Computed values

| compound | system | method | E_sol(Ni_W) [eV] | ΔH_sol(Ni on W site) at saturation [eV] | relaxation volume of Ni on the W site [Å^3] | E_b(Ni_W–vacancy) [eV] |
|---|---|---|---|---|---|---|
| orthorhombic WB | dilute Ni impurity | r²SCAN | 0.17 | 1.07 | -3.1 | -0.19 |